Relaxed structures from a DFT study of an adatom of Ca on free-standing monolayer 2H-WSe2

They can include metastable forms and reference structures, such as a clean host or a free molecule. Learned potentials proposed many of the starting structures, and made any amorphous part.

A slab (CaSe72W36, charge +2), relaxed in r2SCAN+rVV10:
109
Lattice="19.7951 0 0 -9.8975 17.143 0 0 0 19" pbc="T T F"
Se 6.597 1.908 6.843
Se 9.898 1.908 6.831
Se 13.199 1.908 6.843
Se 4.952 4.758 6.843
Se 8.249 4.762 6.83
Se 11.547 4.762 6.831
Se 14.844 4.758 6.843
Se -3.301 7.615 6.833
Se 0 7.609 6.838
Se 3.302 7.615 6.833
Se 6.602 7.617 6.831
Se 9.898 7.618 6.831
Se 13.194 7.617 6.831
Se -4.953 10.476 6.833
Se -1.651 10.475 6.829
Se 1.652 10.475 6.829
Se 4.954 10.476 6.833
Se 8.252 10.476 6.843
Se 11.543 10.476 6.843
Se -3.307 13.338 6.838
Se 0 13.336 6.829
Se 3.308 13.338 6.838
Se -1.651 16.194 6.833
Se 1.652 16.194 6.833
Se 0 1.896 6.91
Se 3.302 1.906 6.865
Se 16.494 1.906 6.865
Se -1.653 4.752 6.857
Se 1.654 4.752 6.857
Se -6.609 13.335 6.857
Se 6.609 13.335 6.857
Se 9.898 13.33 6.866
Se -8.255 16.195 6.91
Se -4.955 16.199 6.857
Se 4.956 16.199 6.857
Se 8.256 16.195 6.91
W 3.322 0.017 8.544
W 6.607 0.004 8.511
W 9.898 0.003 8.499
W 13.189 0.004 8.511
W 16.474 0.017 8.545
W 1.676 2.867 8.544
W 4.959 2.862 8.523
W 8.252 2.861 8.502
W 11.544 2.861 8.502
W 14.837 2.862 8.523
W 18.119 2.867 8.545
W 0 5.711 8.517
W 3.307 5.719 8.511
W 6.604 5.715 8.502
W 9.898 5.714 8.498
W 13.192 5.715 8.502
W 16.489 5.719 8.511
W -1.651 8.571 8.498
W 1.652 8.571 8.498
W 4.952 8.569 8.499
W 8.25 8.566 8.502
W 11.546 8.566 8.502
W 14.844 8.569 8.499
W -3.3 11.427 8.498
W 0 11.428 8.493
W 3.301 11.427 8.498
W 6.599 11.419 8.511
W 9.898 11.417 8.523
W 13.197 11.419 8.511
W -4.951 14.287 8.517
W -1.648 14.288 8.498
W 1.649 14.288 8.498
W 4.952 14.287 8.517
W 8.252 14.257 8.545
W 11.543 14.257 8.545
W 0 0 8.582
Se 3.33 1.922 10.21
Se 6.618 1.909 10.178
Se 9.898 1.906 10.167
Se 13.177 1.909 10.178
Se 16.465 1.922 10.21
Se 0 1.972 10.21
Se -1.663 4.793 10.189
Se 1.664 4.793 10.189
Se 4.963 4.776 10.178
Se 8.254 4.765 10.168
Se 11.542 4.765 10.168
Se 14.833 4.776 10.178
Se -3.302 7.629 10.169
Se 0 7.63 10.168
Se 3.303 7.629 10.169
Se 6.6 7.618 10.167
Se 9.898 7.613 10.168
Se 13.196 7.618 10.167
Se -4.941 10.468 10.169
Se -1.647 10.477 10.162
Se 1.648 10.477 10.162
Se 4.942 10.468 10.169
Se 8.243 10.457 10.178
Se 11.553 10.457 10.178
Se -6.578 13.305 10.189
Se -3.289 13.328 10.168
Se 0 13.331 10.162
Se 3.29 13.328 10.168
Se 6.578 13.305 10.189
Se 9.898 13.297 10.21
Se -8.189 16.157 10.21
Se -4.914 16.187 10.189
Se -1.638 16.188 10.169
Se 1.639 16.188 10.169
Se 4.915 16.187 10.189
Se 8.19 16.157 10.21
Ca 0.001 0 12.171

A slab (CaSe72W36, charge +2), relaxed in r2SCAN+rVV10:
109
Lattice="19.7951 0 0 -9.8975 17.143 0 0 0 19" pbc="T T F"
Se 6.598 1.906 6.84
Se 9.899 1.906 6.84
Se 4.949 4.762 6.841
Se 8.249 4.763 6.831
Se 11.548 4.762 6.841
Se 3.301 7.618 6.839
Se 6.6 7.619 6.831
Se 9.898 7.619 6.831
Se 13.197 7.618 6.84
Se -4.95 10.475 6.84
Se -1.649 10.472 6.84
Se 1.652 10.475 6.84
Se 4.951 10.477 6.84
Se 8.249 10.477 6.841
Se 11.546 10.476 6.84
Se -3.302 13.336 6.841
Se 0.005 13.336 6.841
Se -1.649 16.193 6.84
Se 0.001 1.905 6.923
Se 3.299 1.908 6.865
Se 13.199 1.908 6.865
Se 16.496 1.905 6.923
Se -1.649 4.745 6.889
Se 1.653 4.759 6.865
Se 14.845 4.759 6.865
Se -3.299 7.608 6.854
Se 0.001 7.608 6.854
Se -6.607 13.339 6.855
Se 3.309 13.339 6.855
Se 6.603 13.333 6.865
Se 9.895 13.333 6.865
Se -8.261 16.198 6.889
Se -4.957 16.196 6.855
Se 1.66 16.196 6.854
Se 4.964 16.199 6.889
Se 8.249 16.19 6.923
W 3.304 0.005 8.539
W 6.602 0.004 8.51
W 9.896 0.003 8.51
W 13.194 0.005 8.539
W 1.685 2.877 8.549
W 4.961 2.862 8.516
W 8.249 2.861 8.503
W 11.537 2.862 8.517
W 14.813 2.876 8.55
W 0.007 5.715 8.539
W 3.31 5.721 8.516
W 6.603 5.716 8.5
W 9.895 5.717 8.501
W 13.188 5.721 8.517
W 16.49 5.715 8.539
W -1.649 8.571 8.515
W 1.655 8.572 8.51
W 4.953 8.569 8.503
W 8.249 8.567 8.501
W 11.544 8.569 8.503
W 14.843 8.572 8.51
W -3.299 11.428 8.505
W 0.001 11.428 8.505
W 3.302 11.425 8.51
W 6.598 11.417 8.517
W 9.9 11.416 8.517
W 13.196 11.425 8.51
W -4.948 14.286 8.515
W -1.649 14.287 8.505
W 1.651 14.286 8.515
W 4.952 14.28 8.539
W 11.545 14.279 8.539
W -1.649 2.872 8.581
W 8.249 14.246 8.55
W -9.883 17.135 8.581
W 6.586 17.135 8.581
Se 0.058 1.938 10.227
Se 3.342 1.912 10.202
Se 6.613 1.908 10.176
Se 9.885 1.907 10.176
Se 13.156 1.912 10.203
Se 16.44 1.937 10.227
Se -1.649 4.8 10.22
Se 1.678 4.794 10.202
Se 4.966 4.771 10.177
Se 8.249 4.766 10.168
Se 11.531 4.771 10.178
Se 14.82 4.794 10.203
Se -3.304 7.636 10.185
Se 0.006 7.636 10.185
Se 3.309 7.629 10.176
Se 6.602 7.617 10.168
Se 9.895 7.617 10.168
Se 13.189 7.629 10.176
Se -4.946 10.477 10.174
Se -1.649 10.481 10.173
Se 1.649 10.477 10.174
Se 4.945 10.463 10.176
Se 8.249 10.457 10.178
Se 11.553 10.463 10.176
Se -6.585 13.32 10.186
Se -3.294 13.331 10.173
Se -0.004 13.331 10.173
Se 3.288 13.32 10.186
Se 6.585 13.293 10.203
Se 9.913 13.293 10.203
Se 8.249 16.125 10.227
Se -8.214 16.171 10.22
Se -4.93 16.187 10.185
Se -1.649 16.189 10.174
Se 1.632 16.187 10.185
Se 4.916 16.171 10.22
Ca 18.148 0.951 12.169

A slab (CaSe72W36, net moment 2 μB), relaxed in r2SCAN+rVV10:
109
Lattice="19.7951 0 0 -9.8975 17.143 0 0 0 19" pbc="T T F"
Se 0.001 1.899 6.824
Se 3.309 1.901 6.771
Se 6.598 1.908 6.771
Se 9.898 1.904 6.76
Se 13.198 1.909 6.771
Se 16.487 1.901 6.77
Se -1.653 4.759 6.774
Se 1.655 4.759 6.773
Se 4.953 4.761 6.765
Se 8.25 4.762 6.76
Se 11.546 4.762 6.76
Se 14.843 4.761 6.764
Se -3.301 7.619 6.766
Se 0 7.614 6.766
Se 3.302 7.619 6.766
Se 6.6 7.617 6.76
Se 9.898 7.618 6.763
Se 13.196 7.617 6.76
Se -4.95 10.477 6.763
Se -1.65 10.478 6.761
Se 1.651 10.478 6.761
Se 4.951 10.477 6.762
Se 8.25 10.474 6.765
Se 11.546 10.474 6.765
Se -6.605 13.337 6.781
Se -3.304 13.336 6.765
Se 0 13.335 6.764
Se 3.304 13.336 6.765
Se 6.606 13.336 6.78
Se 9.898 13.329 6.779
Se -8.257 16.197 6.808
Se -4.952 16.197 6.776
Se -1.649 16.192 6.763
Se 1.65 16.192 6.762
Se 4.953 16.197 6.776
Se 8.258 16.198 6.808
W 6.605 -0.001 8.433
W 9.898 0.002 8.426
W 13.19 -0.001 8.432
W 1.7 2.869 8.446
W 4.948 2.863 8.437
W 8.257 2.86 8.427
W 11.538 2.86 8.427
W 14.848 2.864 8.437
W 18.095 2.866 8.446
W 0.002 5.712 8.436
W 3.308 5.713 8.431
W 6.603 5.714 8.427
W 9.898 5.712 8.425
W 13.194 5.714 8.427
W 16.487 5.713 8.431
W -1.645 8.575 8.426
W 1.646 8.575 8.426
W 4.956 8.573 8.425
W 8.245 8.57 8.426
W 11.551 8.571 8.426
W 14.84 8.573 8.426
W -3.3 11.429 8.427
W 0 11.428 8.425
W 3.301 11.429 8.427
W 6.6 11.417 8.432
W 9.898 11.415 8.437
W 13.195 11.417 8.432
W -4.944 14.291 8.438
W -1.653 14.289 8.427
W 1.653 14.289 8.427
W 4.945 14.29 8.437
W 3.313 0.015 8.452
W 16.483 0.016 8.451
W 8.26 14.272 8.451
W 11.535 14.272 8.451
W 9.897 17.13 8.488
Se 3.324 1.914 10.126
Se 6.608 1.91 10.093
Se 9.898 1.904 10.093
Se 13.188 1.91 10.092
Se 16.471 1.913 10.127
Se 0.001 1.961 10.106
Se -1.661 4.781 10.101
Se 1.663 4.782 10.103
Se 4.96 4.771 10.098
Se 8.252 4.763 10.091
Se 11.544 4.763 10.091
Se 14.836 4.771 10.098
Se -3.302 7.625 10.088
Se 0 7.623 10.092
Se 3.303 7.625 10.088
Se 6.6 7.617 10.091
Se 9.898 7.615 10.088
Se 13.196 7.617 10.091
Se -4.945 10.472 10.092
Se -1.648 10.478 10.09
Se 1.649 10.478 10.09
Se 4.946 10.473 10.092
Se 8.246 10.464 10.097
Se 11.55 10.464 10.098
Se -6.586 13.318 10.1
Se -3.294 13.33 10.095
Se 0 13.333 10.088
Se 3.295 13.33 10.094
Se 6.587 13.317 10.1
Se 9.897 13.304 10.119
Se -8.202 16.166 10.123
Se -4.927 16.191 10.105
Se -1.643 16.19 10.093
Se 1.643 16.19 10.094
Se 4.928 16.191 10.104
Se 8.202 16.166 10.124
Ca -0.002 0.049 12.24

A slab (CaSe72W36, net moment 2 μB), relaxed in r2SCAN+rVV10:
109
Lattice="19.7951 0 0 -9.8975 17.143 0 0 0 19" pbc="T T F"
Se 8.248 4.763 6.749
Se 9.898 7.619 6.749
Se 0.002 1.903 6.8
Se 3.303 1.908 6.765
Se 6.6 1.905 6.754
Se 9.897 1.905 6.755
Se 13.193 1.908 6.763
Se 16.496 1.904 6.805
Se -1.65 4.76 6.777
Se 1.654 4.767 6.761
Se 4.951 4.764 6.754
Se 11.545 4.764 6.755
Se 14.842 4.766 6.761
Se -3.299 7.616 6.765
Se 0 7.615 6.766
Se 3.299 7.622 6.755
Se 6.599 7.62 6.75
Se 13.198 7.622 6.756
Se -4.948 10.478 6.755
Se -1.649 10.477 6.758
Se 1.648 10.479 6.755
Se 4.948 10.476 6.755
Se 8.248 10.476 6.753
Se 11.548 10.476 6.754
Se -6.602 13.337 6.765
Se -3.301 13.336 6.759
Se 0.001 13.335 6.758
Se 3.304 13.337 6.765
Se 6.596 13.329 6.764
Se 9.899 13.33 6.766
Se -8.254 16.196 6.778
Se -4.952 16.193 6.765
Se -1.649 16.192 6.756
Se 1.654 16.194 6.765
Se 4.953 16.195 6.777
Se 8.249 16.191 6.795
W 3.3 0.002 8.435
W 6.602 0.003 8.421
W 9.894 0.001 8.421
W 13.195 0.007 8.435
W 1.676 2.878 8.431
W 4.959 2.863 8.422
W 8.248 2.862 8.416
W 11.54 2.862 8.422
W 14.814 2.878 8.431
W 0.007 5.712 8.434
W 3.306 5.719 8.422
W 6.602 5.715 8.414
W 9.894 5.717 8.415
W 13.192 5.719 8.422
W 16.487 5.713 8.435
W -4.949 8.577 8.421
W -1.649 8.575 8.425
W 1.652 8.578 8.421
W 4.951 8.571 8.416
W 8.249 8.572 8.414
W 11.544 8.571 8.416
W -6.598 11.426 8.421
W -3.3 11.429 8.421
W 0.001 11.43 8.421
W 3.298 11.425 8.421
W 6.599 11.42 8.421
W 9.898 11.418 8.421
W -8.248 14.289 8.435
W -4.948 14.286 8.425
W -1.649 14.289 8.421
W 1.648 14.286 8.425
W 4.952 14.287 8.435
W 8.245 14.258 8.43
W -1.643 2.882 8.455
W -9.886 17.13 8.458
W 6.586 17.124 8.457
Se 0.036 1.924 10.1
Se 3.323 1.914 10.093
Se 6.606 1.908 10.084
Se 9.891 1.907 10.083
Se 13.172 1.914 10.097
Se 16.461 1.925 10.094
Se -1.65 4.791 10.112
Se 1.668 4.782 10.097
Se 4.958 4.768 10.083
Se 8.248 4.766 10.08
Se 11.537 4.769 10.082
Se 14.828 4.781 10.098
Se -3.303 7.628 10.087
Se 0.004 7.627 10.087
Se 3.304 7.626 10.082
Se 6.601 7.619 10.078
Se 9.896 7.618 10.079
Se 13.193 7.626 10.082
Se -4.948 10.478 10.085
Se -1.649 10.481 10.085
Se 1.648 10.478 10.085
Se 4.947 10.47 10.083
Se 8.248 10.467 10.083
Se 11.549 10.47 10.083
Se -6.593 13.327 10.088
Se -3.297 13.334 10.085
Se -0.002 13.333 10.085
Se 3.295 13.328 10.087
Se 6.591 13.309 10.095
Se 9.904 13.31 10.092
Se 8.249 16.149 10.106
Se -8.226 16.18 10.113
Se -4.939 16.191 10.088
Se -1.649 16.192 10.085
Se 1.641 16.191 10.088
Se 4.926 16.18 10.113
Ca 18.136 0.969 12.251

A slab (CaSe72W36), relaxed in r2SCAN+rVV10:
109
Lattice="19.7951 0 0 -9.8975 17.143 0 0 0 19" pbc="T T F"
Se 3.296 1.903 6.738
Se 6.594 1.907 6.728
Se 9.895 1.903 6.717
Se 13.196 1.907 6.728
Se 16.493 1.903 6.738
Se -1.652 4.741 6.746
Se 1.647 4.741 6.747
Se 4.949 4.756 6.728
Se 8.246 4.76 6.718
Se 11.544 4.76 6.718
Se 14.841 4.756 6.728
Se -3.302 7.614 6.725
Se -0.002 7.608 6.727
Se 3.296 7.614 6.725
Se 6.596 7.617 6.717
Se 9.895 7.616 6.718
Se 13.194 7.617 6.717
Se -4.954 10.476 6.725
Se -1.653 10.474 6.723
Se 1.648 10.474 6.723
Se 4.949 10.476 6.725
Se 8.25 10.473 6.728
Se 11.54 10.474 6.728
Se -6.617 13.341 6.747
Se -3.31 13.336 6.727
Se -0.003 13.333 6.723
Se 3.305 13.336 6.727
Se 6.612 13.341 6.747
Se 9.895 13.332 6.738
Se -4.967 16.198 6.746
Se -1.655 16.19 6.725
Se 1.65 16.19 6.725
Se 4.963 16.198 6.747
Se -0.002 1.875 6.775
Se -8.274 16.202 6.775
Se 8.269 16.202 6.774
W 3.294 0.022 8.419
W 6.601 0.004 8.395
W 9.895 0.002 8.387
W 13.188 0.004 8.394
W 16.497 0.023 8.419
W 1.667 2.841 8.42
W 18.123 2.84 8.419
W 4.95 2.857 8.398
W 8.252 2.859 8.386
W 11.538 2.859 8.386
W 14.84 2.857 8.398
W -0.002 5.71 8.404
W 3.304 5.714 8.395
W 6.602 5.716 8.387
W 9.895 5.712 8.383
W 13.188 5.716 8.386
W 16.486 5.714 8.395
W -1.65 8.568 8.389
W 1.645 8.568 8.389
W 4.95 8.567 8.387
W 8.245 8.562 8.387
W 11.545 8.562 8.387
W 14.84 8.567 8.387
W -3.302 11.429 8.389
W -0.003 11.427 8.387
W 3.297 11.429 8.389
W 6.598 11.419 8.395
W 9.895 11.423 8.398
W 13.191 11.419 8.395
W -4.953 14.285 8.404
W -1.654 14.283 8.389
W 1.649 14.283 8.389
W 4.949 14.285 8.404
W 8.268 14.274 8.42
W 11.522 14.274 8.42
W 9.895 17.14 8.476
Se 3.321 1.917 10.102
Se 6.608 1.91 10.058
Se 9.895 1.905 10.056
Se 13.182 1.91 10.058
Se 16.468 1.917 10.102
Se -0.002 1.95 10.119
Se -1.662 4.773 10.067
Se 1.657 4.773 10.067
Se 4.959 4.766 10.058
Se 8.25 4.762 10.052
Se 11.54 4.762 10.051
Se 14.831 4.766 10.058
Se -3.304 7.621 10.054
Se -0.003 7.622 10.06
Se 3.299 7.621 10.054
Se 6.597 7.616 10.056
Se 9.895 7.612 10.052
Se 13.193 7.616 10.056
Se -4.949 10.47 10.054
Se -1.651 10.475 10.053
Se 1.646 10.475 10.053
Se 4.944 10.47 10.054
Se 8.246 10.46 10.058
Se 11.544 10.46 10.058
Se -6.594 13.316 10.067
Se -3.298 13.329 10.06
Se -0.003 13.33 10.053
Se 3.293 13.329 10.06
Se 6.589 13.317 10.068
Se 9.895 13.303 10.102
Se -8.209 16.164 10.117
Se -4.935 16.19 10.067
Se -1.647 16.189 10.054
Se 1.642 16.189 10.054
Se 4.93 16.191 10.066
Se 8.204 16.165 10.119
Ca -9.897 17.139 12.283

A slab (CaSe72W36, charge +1, net moment 1 μB), relaxed in r2SCAN+rVV10:
109
Lattice="19.7951 0 0 -9.8975 17.143 0 0 0 19" pbc="T T F"
Se 9.898 1.906 6.744
Se 8.249 4.762 6.743
Se 11.547 4.762 6.743
Se -3.3 7.616 6.746
Se 3.301 7.616 6.746
Se 6.6 7.619 6.743
Se 9.898 7.619 6.743
Se 13.196 7.618 6.743
Se -4.951 10.477 6.747
Se -1.65 10.476 6.744
Se 1.651 10.476 6.744
Se 4.952 10.477 6.746
Se 0.001 13.335 6.745
Se -1.651 16.193 6.747
Se 1.652 16.193 6.747
Se 0 1.89 6.804
Se 3.301 1.906 6.768
Se 6.598 1.907 6.752
Se 13.198 1.907 6.752
Se 16.495 1.906 6.768
Se -1.651 4.751 6.765
Se 1.652 4.751 6.765
Se 4.951 4.76 6.751
Se 14.845 4.76 6.752
Se 0.001 7.611 6.751
Se 8.251 10.476 6.751
Se 11.545 10.476 6.751
Se -6.608 13.337 6.765
Se -3.305 13.338 6.751
Se 3.307 13.338 6.751
Se 6.609 13.337 6.765
Se 9.898 13.332 6.768
Se -8.261 16.198 6.804
Se -4.957 16.198 6.765
Se 4.957 16.198 6.765
Se 8.262 16.198 6.804
W 3.312 0.017 8.444
W 6.604 0.004 8.419
W 9.898 0.002 8.411
W 13.191 0.004 8.42
W 16.484 0.017 8.444
W 1.671 2.859 8.444
W 4.957 2.862 8.425
W 8.252 2.86 8.412
W 11.544 2.86 8.412
W 14.839 2.862 8.425
W 18.125 2.859 8.444
W 0 5.711 8.426
W 3.306 5.717 8.419
W 6.603 5.716 8.412
W 9.898 5.714 8.409
W 13.193 5.716 8.412
W 16.49 5.717 8.419
W -1.65 8.571 8.412
W 1.651 8.571 8.412
W 4.951 8.57 8.41
W 8.249 8.567 8.412
W 11.547 8.567 8.412
W 14.845 8.57 8.411
W -3.3 11.428 8.412
W 0.001 11.429 8.409
W 3.301 11.428 8.412
W 6.6 11.422 8.419
W 9.898 11.42 8.425
W 13.197 11.422 8.419
W -4.951 14.288 8.426
W -1.649 14.287 8.412
W 1.65 14.287 8.412
W 4.952 14.288 8.426
W 8.257 14.267 8.444
W 11.539 14.267 8.444
W 0 0 8.488
Se 3.325 1.92 10.115
Se 6.612 1.91 10.085
Se 9.898 1.906 10.078
Se 13.183 1.91 10.085
Se 16.471 1.92 10.115
Se 0.001 1.958 10.122
Se -1.66 4.782 10.094
Se 1.661 4.782 10.094
Se 4.96 4.772 10.085
Se 8.252 4.764 10.077
Se 11.544 4.764 10.077
Se 14.836 4.771 10.085
Se -3.301 7.625 10.079
Se 0.001 7.625 10.08
Se 3.303 7.625 10.079
Se 6.6 7.619 10.078
Se 9.898 7.615 10.077
Se 13.196 7.618 10.078
Se -4.944 10.471 10.079
Se -1.648 10.477 10.075
Se 1.649 10.477 10.075
Se 4.945 10.471 10.079
Se 8.246 10.462 10.085
Se 11.55 10.462 10.085
Se -6.585 13.314 10.094
Se -3.293 13.33 10.08
Se 0.001 13.332 10.076
Se 3.294 13.33 10.08
Se 6.587 13.314 10.094
Se 9.898 13.304 10.114
Se -8.201 16.164 10.121
Se -4.925 16.19 10.094
Se -1.643 16.19 10.08
Se 1.643 16.19 10.08
Se 4.926 16.19 10.094
Se 8.202 16.164 10.121
Ca 0 -0.001 12.257

A slab (CaSe72W36, charge +1, net moment 1 μB), relaxed in r2SCAN+rVV10:
109
Lattice="19.7951 0 0 -9.8975 17.143 0 0 0 19" pbc="T T F"
Se 3.3 1.907 6.739
Se 6.599 1.904 6.725
Se 9.898 1.904 6.726
Se 13.197 1.907 6.74
Se 1.652 4.76 6.74
Se 4.949 4.762 6.726
Se 8.248 4.762 6.719
Se 11.547 4.761 6.726
Se 14.844 4.76 6.739
Se -3.299 7.61 6.737
Se -0.001 7.61 6.737
Se 3.299 7.619 6.725
Se 6.598 7.619 6.719
Se 9.897 7.619 6.719
Se 13.197 7.619 6.725
Se -4.949 10.475 6.728
Se -1.649 10.473 6.729
Se 1.651 10.476 6.728
Se 4.949 10.477 6.726
Se 8.248 10.476 6.726
Se 11.547 10.476 6.725
Se -6.605 13.338 6.738
Se -3.301 13.335 6.729
Se 0.004 13.335 6.73
Se 3.307 13.339 6.738
Se 6.601 13.333 6.74
Se 9.896 13.332 6.74
Se -4.956 16.194 6.738
Se -1.649 16.191 6.728
Se 1.658 16.194 6.738
Se -0.003 1.902 6.777
Se 16.5 1.903 6.777
Se -1.65 4.747 6.76
Se -8.259 16.197 6.76
Se 4.962 16.198 6.761
Se 8.249 16.195 6.777
W 3.3 0.007 8.414
W 6.6 0.003 8.395
W 9.896 0.002 8.395
W 13.197 0.007 8.414
W -1.649 2.863 8.444
W 1.672 2.869 8.411
W 4.957 2.86 8.397
W 8.248 2.86 8.389
W 11.54 2.86 8.397
W 14.825 2.869 8.411
W 0.006 5.711 8.413
W 3.306 5.719 8.397
W 6.601 5.716 8.387
W 9.895 5.716 8.387
W 13.19 5.719 8.397
W 16.489 5.711 8.413
W -1.649 8.57 8.399
W 1.652 8.571 8.395
W 4.951 8.57 8.389
W 8.248 8.568 8.387
W 11.545 8.57 8.389
W 14.843 8.571 8.395
W -3.299 11.428 8.394
W 0.001 11.428 8.394
W 3.301 11.427 8.395
W 6.598 11.421 8.397
W 9.899 11.42 8.397
W 13.195 11.426 8.395
W -4.949 14.286 8.4
W -1.649 14.286 8.394
W 1.651 14.286 8.4
W 4.955 14.282 8.414
W 8.249 14.262 8.412
W 11.543 14.281 8.413
W -9.891 17.139 8.444
W 6.594 17.14 8.444
Se 0.034 1.923 10.099
Se 3.325 1.913 10.076
Se 6.607 1.907 10.06
Se 9.89 1.907 10.06
Se 13.172 1.913 10.077
Se 16.465 1.924 10.099
Se -1.65 4.786 10.093
Se 1.669 4.779 10.076
Se 4.96 4.768 10.058
Se 8.248 4.765 10.054
Se 11.537 4.768 10.059
Se 14.827 4.78 10.076
Se -3.303 7.627 10.066
Se 0.004 7.627 10.066
Se 3.305 7.624 10.06
Se 6.601 7.618 10.054
Se 9.895 7.617 10.054
Se 13.19 7.624 10.06
Se -4.948 10.476 10.059
Se -1.649 10.478 10.06
Se 1.65 10.476 10.06
Se 4.947 10.468 10.06
Se 8.248 10.464 10.059
Se 11.549 10.467 10.06
Se -6.592 13.325 10.066
Se -3.296 13.332 10.061
Se -0.002 13.332 10.061
Se 3.295 13.326 10.067
Se 6.594 13.308 10.077
Se 9.904 13.307 10.077
Se -8.225 16.177 10.093
Se -4.939 16.19 10.066
Se -1.649 16.19 10.06
Se 1.64 16.19 10.067
Se 4.928 16.178 10.093
Se 8.249 16.152 10.097
Ca 18.147 0.946 12.281

A slab (CaSe72W36, charge +2), relaxed in HSE06:
109
Lattice="19.7233 0 0 -9.8616 17.0809 0 0 0 19" pbc="T T F"
Se 6.572 1.901 6.841
Se 9.862 1.9 6.829
Se 13.151 1.901 6.841
Se 4.933 4.741 6.841
Se 8.219 4.745 6.829
Se 11.505 4.745 6.829
Se 14.791 4.741 6.841
Se -3.289 7.588 6.832
Se 0 7.582 6.837
Se 3.29 7.588 6.832
Se 6.577 7.59 6.829
Se 9.862 7.591 6.829
Se 13.146 7.59 6.829
Se -4.935 10.438 6.832
Se -1.645 10.437 6.827
Se 1.646 10.437 6.827
Se 4.935 10.438 6.832
Se 8.222 10.438 6.842
Se 11.502 10.438 6.841
Se -3.295 13.29 6.837
Se 0 13.287 6.827
Se 3.295 13.29 6.837
Se -1.645 16.135 6.832
Se 1.645 16.135 6.832
Se 0 1.889 6.908
Se 3.29 1.899 6.864
Se 16.434 1.899 6.864
Se -1.647 4.735 6.855
Se 1.648 4.735 6.855
Se -6.585 13.287 6.856
Se 6.585 13.287 6.856
Se 9.861 13.283 6.864
Se -8.225 16.136 6.908
Se -4.937 16.14 6.856
Se 4.938 16.14 6.856
Se 8.225 16.136 6.908
W 3.309 0.017 8.54
W 6.582 0.003 8.506
W 9.862 0.003 8.494
W 13.141 0.003 8.506
W 16.415 0.017 8.54
W 1.669 2.857 8.54
W 4.94 2.852 8.517
W 8.222 2.85 8.496
W 11.502 2.85 8.496
W 14.784 2.852 8.517
W 18.055 2.857 8.54
W 0 5.691 8.513
W 3.294 5.699 8.506
W 6.58 5.695 8.496
W 9.862 5.694 8.492
W 13.144 5.695 8.496
W 16.429 5.699 8.506
W -1.645 8.54 8.493
W 1.646 8.54 8.493
W 4.934 8.539 8.494
W 8.219 8.535 8.496
W 11.504 8.535 8.496
W 14.79 8.539 8.493
W -3.288 11.386 8.493
W 0 11.387 8.489
W 3.289 11.386 8.494
W 6.574 11.379 8.506
W 9.862 11.377 8.518
W 13.15 11.379 8.506
W -4.933 14.235 8.513
W -1.643 14.236 8.493
W 1.643 14.236 8.494
W 4.933 14.235 8.513
W 8.222 14.207 8.54
W 11.501 14.207 8.54
W 0 0 8.577
Se 3.319 1.916 10.201
Se 6.594 1.902 10.169
Se 9.862 1.899 10.159
Se 13.129 1.902 10.169
Se 16.405 1.916 10.201
Se 0 1.964 10.2
Se 8.223 4.748 10.159
Se 11.5 4.748 10.159
Se -1.658 4.777 10.181
Se 1.658 4.777 10.181
Se 4.945 4.76 10.169
Se 14.779 4.76 10.169
Se -3.291 7.602 10.16
Se 0 7.603 10.16
Se 3.291 7.602 10.16
Se 6.576 7.591 10.159
Se 9.862 7.585 10.159
Se 13.148 7.591 10.158
Se -4.923 10.43 10.16
Se -1.641 10.439 10.153
Se 1.641 10.439 10.154
Se 4.923 10.43 10.161
Se 8.212 10.419 10.169
Se 11.512 10.419 10.169
Se 9.862 13.249 10.201
Se -6.553 13.257 10.181
Se -3.277 13.279 10.16
Se 0 13.282 10.154
Se 3.277 13.279 10.161
Se 6.553 13.257 10.181
Se -8.161 16.099 10.2
Se -4.896 16.128 10.181
Se -1.633 16.129 10.16
Se 1.633 16.129 10.161
Se 4.896 16.128 10.181
Se 8.161 16.099 10.2
Ca 0 -0.001 12.173
